Simulation summary

cleavage of B-O in B(OH)F-OSi(OH)₃ (cluster model for borosilicate glass) by HF alongside H₃PO₄, in water, 3 extra explicit H2O, [preassociated etchant] = 1 M, associative mechanism; LC-ωPBE-D3(BJ)/SMD//B3LYP-D4 (remark: this method missed its lab check; no saddle was found, so a constrained structure stands in for it); relative Gibbs energy of transition state 3 (B-O cleavage and 2 H transfers, separated reactants = 0, 25 °C): 32.1 kJ/mol
wet-etch step in which HF and H₃O⁺ in water jointly break the Mo-O bond of the MoO₃ cluster model MoO₂(OH)-OMoO₂OH, 1 M pre-complexed etchant, +3 explicit H2O, new metal-ligand bond forms first; LC-ωPBE-D3(BJ)/SMD//B3LYP-D4 (remark: this method missed its lab check; no saddle was found, so a constrained structure stands in for it; includes the metal's uptake of water; the metal may hold too few waters; forms with a further bridge, which can be much lower, were left out); free energy at 25 °C of the third activated complex (cleavage of the Mo-O bond) with the separated reactants taken as zero: 16.6 kJ/mol
OH⁻ attack on SiH(SiH₃)(OH)-H (a cluster representing silicon) with Si–H cleavage in water, associative pathway, 3 additional explicit waters, etchant concentration 1 mol/L; ωB97M-V/C-PCM//B3LYP-D4 (remark: this method missed its lab check; in ωB97M-V/SMD it lies below a neighboring minimum, so is no barrier from that side); relative Gibbs energy of the third transition state (hydrogen transfer, 25 °C, separated reactants = 0): 10.9 kJ/mol
aqueous cleavage of the Si-O bond of SiF-O at a corner of the prism Si6O9, on the edge between its two triangles, whose other corners bear H (a cluster model of SiO2) by HF2⁻, associative pathway, 3 additional explicit waters, etchant concentration 1 mol/L; r²SCAN-D4/SMD//B3LYP-D4 (remark: this method missed its lab check; in ωB97M-V/SMD it lies below a neighboring minimum, so is no barrier from that side); relative Gibbs energy of the third transition state (hydrogen transfer, 25 °C, separated reactants = 0): -1.6 kJ/mol
Al–P bond cleavage in Al(OH)₂(H₂O)-PH₂ (a cluster model of AlP) by HF in aqueous solution, with 3 extra explicit water molecules and 1 M etchant, route where the new group first attaches to the metal; ωB97M-V/C-PCM//B3LYP-D4 (remark: this method missed its lab check; no saddle was found, so a constrained structure stands in for it; includes the metal's uptake of water; the metal may hold too few waters); free energy at 25 °C of the third activated complex (cleavage of the Al-P bond) with the separated reactants taken as zero: -106.2 kJ/mol
reaction SiF₃-SiH₂PH₂ + OH⁻ in water that cleaves the Si-Si bond (cluster model of P-doped silicon), associative pathway, 3 additional explicit waters, etchant concentration 1 mol/L; PBE0-D3(BJ)/SMD//B3LYP-D4 (remark: this method missed its lab check; in ωB97M-V/SMD it lies below a neighboring minimum, so is no barrier from that side); Gibbs free energy of TS3 (2 H transfers) relative to the separated reactants at 25 °C: -14.3 kJ/mol
the aqueous cleavage of the B-O bond of BF2-OSi(OH)3 (a cluster model of borosilicate glass) by water (helped by NH3), 3 further explicit waters, etchant at 1 mol/L, associative path; LC-ωPBE-D3(BJ)/SMD//B3LYP-D4 (remark: this method missed its lab check; no saddle was found, so a constrained structure stands in for it); free energy at 25 °C of the third activated complex (cleavage of the B-O bond) with the separated reactants taken as zero: 5.5 kJ/mol
In(OH)₂(H₂O)-PH₂ + HO₂⁻ reaction in aqueous solution (In–P bond oxidation, InP cluster model), 1 M etchant, +3 explicit H2O, multi-step oxidation; ωB97M-V/C-PCM//B3LYP-D4 (remark: this method missed its lab check; includes the metal's uptake of water; the metal may hold too few waters); Gibbs free energy change from the isolated reactants to the third transition state (coupled In-P cleavage and H transfer) at 25 °C: -338.5 kJ/mol
Si–Ge bond cleavage in Si(GeH₃)(OH)₂-GeH₃ (a cluster model of SiGe) by HF in aqueous solution, associative pathway, 2 additional explicit waters, etchant concentration 1 mol/L; ωB97M-V/C-PCM//B3LYP-D4 (remark: this method missed its lab check; in ωB97M-V/SMD it lies below a neighboring minimum, so is no barrier from that side); Gibbs free energy of TS3 (2 H transfers) relative to the separated reactants at 25 °C: 55.4 kJ/mol
Si–Si bond scission by HF₂⁻ in water for the silicon model cluster Si(SiH₃)F₂–SiH₃, 1 explicit waters beyond the reactants, c(etchant) = 1 mol/L, associative; LC-ωPBE-D3(BJ)/SMD//B3LYP-D4 (remark: this method missed its lab check; in ωB97M-V/SMD it lies below a neighboring minimum, so is no barrier from that side; with so few waters the separated reactants lie too high, so the etchant seems too reactive); Gibbs free energy at 25 °C of the 3rd activated complex (Si-F bond making plus 2 hydrogen transfers) minus that of the isolated reactants: 70.4 kJ/mol
OH⁻ attack on SiH(SiH₃)F-H (a cluster representing silicon) with Si–H cleavage in water, associative pathway, 3 additional explicit waters, etchant concentration 1 mol/L; DLPNO-CCSD(T)/CBS//B3LYP-D4 plus ωB97M-V/SMD solvation (remark: this method missed its lab check; in ωB97M-V/SMD it lies below a neighboring minimum, so is no barrier from that side); relative Gibbs energy of the third transition state (hydrogen transfer, 25 °C, separated reactants = 0): 21.1 kJ/mol
Si(NH₂)(OH)₂-N(SiH₃)₂ + HF reaction in water (Si–N bond breaking, silicon nitride cluster model), associative pathway, 3 additional explicit waters, etchant concentration 1 mol/L; ωB97M-V/SMD//B3LYP-D4 (remark: this method missed its lab check; in ωB97M-V/SMD it lies below a neighboring minimum, so is no barrier from that side); relative Gibbs energy of the third transition state (hydrogen transfer, 25 °C, separated reactants = 0): 36.0 kJ/mol
the aqueous cleavage of the Si-Ge bond of SiH2(GeH3)-GeH3 (a cluster model of SiGe) by F⁻, 2 further explicit waters, etchant at 1 mol/L, associative path; ωB97M-V/C-PCM//B3LYP-D4 (remark: this method missed its lab check; no saddle was found, so a constrained structure stands in for it; a structure keeps a stray imaginary mode); G_rel of the 3rd TS (Si-O bond-forming step, T = 25 °C, zero at separated reactants): 47.4 kJ/mol
the aqueous cleavage of the Sn-O bond of Sn(OH)3-OSn(OH)3 (a cluster model of SnO2) by oxalic acid, 3 further explicit waters, etchant at 1 mol/L, a path on which the metal first binds the new group; PBE0-D3(BJ)/SMD//B3LYP-D4 (remark: this method missed its lab check; no saddle was found, so a constrained structure stands in for it; includes the metal's uptake of water; the metal may hold too few waters; forms with a further bridge, which can be much lower, were left out); free energy at 25 °C of the third activated complex (cleavage of the Sn-O bond) with the separated reactants taken as zero: -84.5 kJ/mol
Si-O bond scission in Si(CH₃)₂(OH)-OSiH₃ (low-k OSG cluster model) by aqueous HF in the presence of HCl, 3 extra explicit H2O, [preassociated etchant] = 1 M, associative mechanism; ωB97M-V/SMD//B3LYP-D4 (remark: this method missed its lab check; in ωB97M-V/SMD it lies below a neighboring minimum, so is no barrier from that side); Gibbs free energy change from the isolated reactants to the third transition state (coupled Si-O cleavage and H transfer) at 25 °C: 48.2 kJ/mol
the aqueous cleavage of the Si-N bond of SiF3-NHSiH3 (a cluster model of silicon nitride) by OH⁻, 2 further explicit waters, etchant at 1 mol/L, associative path; ωB97M-V/C-PCM//B3LYP-D4 (remark: this method missed its lab check; in ωB97M-V/SMD it lies below a neighboring minimum, so is no barrier from that side); Gibbs free energy change from the isolated reactants to the third transition state (coupled Si-N cleavage and H transfer) at 25 °C: -33.5 kJ/mol
Si-O bond rupture in the Si(C₆H₅)(OH)₂-OSiH₃ model cluster by water in aqueous solution, representing a low-k film or a silane monolayer, associative pathway in pure water, 3 extra explicit H2O; PBE0-D3(BJ)/SMD//B3LYP-D4 (remark: this method missed its lab check; in ωB97M-V/SMD it lies below a neighboring minimum, so is no barrier from that side); Gibbs free energy change from the isolated reactants to the third transition state (coupled Si-O cleavage and H transfer) at 25 °C: 77.5 kJ/mol
the aqueous cleavage of the Si-N bond of Si(NH2)(OH)2-N(SiH3)2 (a cluster model of silicon nitride) by water (helped by NH3), 3 further explicit waters, etchant at 1 mol/L, associative path; ωB97M-V/SMD//B3LYP-D4 (remark: this method missed its lab check; in ωB97M-V/SMD it lies below a neighboring minimum, so is no barrier from that side); relative Gibbs energy of the third transition state (hydrogen transfer, 25 °C, separated reactants = 0): 59.7 kJ/mol; ΔG(TS4) vs. separated reactants (Si-N breaks, H transfer, 25 °C): 60.1 kJ/mol
the aqueous cleavage of the W-N bond of WO2(OH)-NHWO2OH (a cluster model of the oxidised surface of a nitride of W) by H3PO4, 3 further explicit waters, etchant at 1 mol/L, a path on which the metal first binds the new group; r²SCAN-D4/SMD//B3LYP-D4 (remark: this method missed its lab check; the vibrations don't confirm a saddle; includes the metal's uptake of water; the metal may hold too few waters; forms with a further bridge, which can be much lower, were left out); free energy at 25 °C of the third activated complex (cleavage of the W-N bond) with the separated reactants taken as zero: -39.5 kJ/mol
the aqueous cleavage of the Ge-Ge bond of GeH(GeH3)(OH)-GeH3 (a cluster model of germanium) by HF with H3O⁺, 3 further explicit waters, etchant at 1 mol/L, its parts already together, associative path; ωB97M-V/C-PCM//B3LYP-D4 (remark: this method missed its lab check; in ωB97M-V/SMD it lies below a neighboring minimum, so is no barrier from that side); relative Gibbs energy of the third transition state (hydrogen transfer, 25 °C, separated reactants = 0): 156.0 kJ/mol
splitting of the Mo–N bond of MoO₂(OH)-NHMoO₂OH (a molecular model of the oxidised surface of molybdenum nitride) on reaction with H₃PO₄ in water, with 3 extra explicit water molecules and 1 M etchant, route where the new group first attaches to the metal; ωB97M-V/C-PCM//B3LYP-D4 (remark: this method missed its lab check; no saddle was found, so a constrained structure stands in for it; includes the metal's uptake of water; the metal may hold too few waters; forms with a further bridge, which can be much lower, were left out); free energy at 25 °C of the third activated complex (cleavage of the Mo-N bond) with the separated reactants taken as zero: -35.9 kJ/mol
Si–Si bond scission by HF₂⁻ in water for the silicon model cluster SiH(SiH₃)₂–SiH₃, 1 explicit waters beyond the reactants, c(etchant) = 1 mol/L, associative; r²SCAN-D4/SMD//B3LYP-D4 (remark: this method missed its lab check; in ωB97M-V/SMD it lies below a neighboring minimum, so is no barrier from that side; with so few waters the separated reactants lie too high, so the etchant seems too reactive); relative Gibbs energy of the third transition state (hydrogen transfer, 25 °C, separated reactants = 0): 99.8 kJ/mol
the aqueous cleavage of the Si-Ge bond of Si(GeH3)(SiH3)(OH)-GeH3 (a cluster model of SiGe) by HF2⁻, 3 further explicit waters, etchant at 1 mol/L, associative path; LC-ωPBE-D3(BJ)/SMD//B3LYP-D4 (remark: this method missed its lab check; in ωB97M-V/SMD it lies below a neighboring minimum, so is no barrier from that side); relative Gibbs energy of the third transition state (hydrogen transfer, 25 °C, separated reactants = 0): 54.4 kJ/mol
Si-N bond-breaking step in wet etching of SiCN (modeled by the SiF₃-N(CH₃)SiH₃ cluster) by liquid water, associative pathway in pure water, 3 extra explicit H2O; DLPNO-CCSD(T)/CBS//B3LYP-D4 plus ωB97M-V/SMD solvation (remark: this method missed its lab check; no saddle was found, so a constrained structure stands in for it); free energy at 25 °C of the third activated complex (cleavage of the Si-N bond) with the separated reactants taken as zero: -7.8 kJ/mol